{"formula": "Tl3VSe4", "sg": "I-43m", "case": "Cl substituting for Se, 1 in 16", "xc": "r²SCAN", "computed largest Eg near the Fermi energy [eV]": 1.256, "computed occupied-unoccupied gap [eV]": 0.000}
{"formula": "MgCd2ZnS4", "sg": "R3m, no. 160", "xc": "HSE06", "computed largest Eg near the Fermi energy [eV]": 2.571, "computed occupied-unoccupied gap [eV]": 2.571}
{"formula": "YHBrI", "case": "neutral Y vacancy in a sheet, 36 atoms per supercell", "xc": "r2SCAN+rVV10", "computed largest Eg near the Fermi energy [eV]": 2.156, "computed occupied-unoccupied gap [eV]": 0.866}
{"formula": "InGa3Al2Sb6", "sg": "C2", "xc": "r2SCAN+D3(BJ)", "computed largest Eg near the Fermi energy [eV]": 0.811, "computed occupied-unoccupied gap [eV]": 0.811}
{"formula": "GeS2", "sg": "I-42d, no. 122", "case": "Sb replacing Ge, sublattice concentration 1/16", "expt.": "undoped GeS2 (amorphous): optical gap 3.07 eV (298 K, Tauc gap)", "xc": "PBEsol+D3(BJ)", "computed largest Eg near the Fermi energy [eV]": 1.093, "computed occupied-unoccupied gap [eV]": 0.156}
{"formula": "ZnSiN2", "sg": "I-42d, no. 122", "xc": "HSE06", "computed largest Eg near the Fermi energy [eV]": 4.590, "computed occupied-unoccupied gap [eV]": 4.590}
{"formula": "Cd7S3SeTe3", "sg": "R3m, no. 160", "case": "neutral Te vacancy (site 1 of 3), 42 atoms per supercell", "xc": "r²SCAN", "computed largest Eg near the Fermi energy [eV]": 0.209, "computed occupied-unoccupied gap [eV]": 0.209}
{"formula": "CuH3NCl", "sg": "I213, no. 199", "xc": "sX-LDA", "computed largest Eg near the Fermi energy [eV]": 3.750, "computed occupied-unoccupied gap [eV]": 3.750}
{"formula": "rhombohedral BiFeO3", "sg": "R3c", "case": "Rh substituting for Bi, 1 in 8", "xc": "GGA-PBEsol", "computed largest Eg near the Fermi energy [eV]": 0.690, "computed occupied-unoccupied gap [eV]": 0.690}
{"formula": "In5PAs3Sb", "sg": "C2, no. 5", "case": "Ge replacing As (site 2 of 3), sublattice concentration 1/9", "xc": "HSE06", "computed largest Eg near the Fermi energy [eV]": 0.244, "computed occupied-unoccupied gap [eV]": 0.000}
{"formula": "SrCaMo2O8", "sg": "I-4m2, no. 119", "xc": "HSE06", "computed largest Eg near the Fermi energy [eV]": 5.503, "computed occupied-unoccupied gap [eV]": 5.503}
{"formula": "K3Cu3As2", "sg": "R-3m", "xc": "HSE06", "computed largest Eg near the Fermi energy [eV]": 2.051, "computed occupied-unoccupied gap [eV]": 2.051}
{"formula": "InAl2P3", "sg": "R3", "case": "neutral P vacancy (site 4 of 4), 48-atom cell", "xc": "vdW-DF2", "computed largest Eg near the Fermi energy [eV]": 1.084, "computed occupied-unoccupied gap [eV]": 0.000}
{"formula": "Pb6CdTe7", "sg": "I4/mmm, no. 139", "case": "neutral Pb vacancy (site 3 of 3), 28 atoms per supercell", "xc": "DD-PBE0", "remark": "doubtful", "computed largest Eg near the Fermi energy [eV]": 0.603, "M_tot per cell [μ_B]": 0.251, "largest single-site spin moment (m_max) [μ_B]": 0.096}
{"formula": "In2GaAl4P7", "sg": "Imm2, no. 44", "xc": "rSCAN", "computed largest Eg near the Fermi energy [eV]": 1.638, "computed occupied-unoccupied gap [eV]": 1.638}
{"formula": "In4AlP2As3", "sg": "Imm2, no. 44", "case": "S replacing P (next to 4 In), sublattice concentration 1/6", "xc": "HSE06", "computed largest Eg near the Fermi energy [eV]": 0.862, "computed occupied-unoccupied gap [eV]": 0.000}